Computed values

We ran r2SCAN on a neutral Ti vacancy in Ti in Fm-3m (27-atom cell) and found that its DOS near EF (about ±0.4 eV) is 1.492 states/eV per atom. We ran r2SCAN on the neutral Oᵢ defect in LaIrSi₃ in I4mm, #107 (periodic cell with 25 atoms) and found that its DOS near EF (about ±0.4 eV) is 0.278 states/eV per atom.